Computed values

* HfPtHg [P21/m]: MACE-MPA-0 (machine-learned potential) highest zone-centre vibration of the computed cell 132.3 cm⁻¹
* MgHgSeTe [R3m]: PET-OMAD-S (machine-learned potential) bulk modulus 41 GPa
* Mg2NiPd [Fm-3m]: DFT (r2SCAN) lowest optical phonon at the zone centre (negative if imaginary) 133.5 cm⁻¹
* Sn2GeSi [P-4m2]: DFT (PBEsol) (remark: without LO-TO splitting) top optical phonon 328 cm-1
* MgCdInBi [Pmmm], -1.6% uniaxial strain along [001]: MACE-MPA-0 (machine-learned potential) (remark: doubtful: it relaxed to a cell whose proportions differ from the given one's by over 8%) lowest optical phonon at the zone centre (negative if imaginary) 25.35 cm⁻¹
* ScCu4In [F-43m]: HSE03 lowest optical phonon at the zone centre (negative if imaginary) 100.2 cm⁻¹
* Y2CuAgC [P4/mmm]: BEEF-vdW density of states within about 0.4 eV of the Fermi level 0.688 states/eV per atom
* La4GePTe2 [P2/m]: PET-OMat-S (machine-learned potential) volume 31.7 Å³/atom